DFT results

We ran PBE on TiCr3Fe4S8 in P-3m1 (remark: not the ground state; doubtful) and found that its density is 4.836 g/cm³, its mean distance to the nearest neighbour is 2.432 Å, its lattice constant a is 6.778 Å, its lattice constant c is 5.900 Å, its mean distance from Ti to its 6 nearest neighbours is 2.466 Å and its mean distance from Cr to its 6 nearest neighbours is 2.423 Å.
We ran r2SCAN on TaTiSi2 in Cmmm (remark: doubtful: it includes the strain energy of another functional's geometry) and found that its formation energy is -0.37 eV per atom.
As measured, SiO2 (phase not stated) has a band gap of 9.0 eV (300 K). When SiO2 in Imma is calculated with LDA, the calculated widest gap near the Fermi level is 6.204 eV and the calculated gap between filled and empty levels is 6.204 eV.
We ran PBE on the (110) surface of CsCl-type LaHg in Pm-3m (13.8 Å film) and found that its work function is 3.14 eV.
When Sc3CuS3TeSe in P-6 is calculated with revPBE (remark: doubtful: it includes the strain energy of another functional's geometry), the energy of mixing from Sc3CuS3Se2 and Sc3CuS3Te2 in the P-62m structure is -3.228 meV/atom.
When CrGaS2Br2 in Pmm2 is calculated with rev-vdW-DF2, the volume is 22.7 Å³ per atom.
When ZrSn2GeO8 in Pm is calculated with WC (remark: doubtful: it includes the strain energy of another functional's geometry), the formation energy is -2.14 eV per atom.
We ran SCAN on V3Sb2 in R-3m and found that its density of states within about 0.4 eV of the Fermi level is 0.706 states/eV per atom.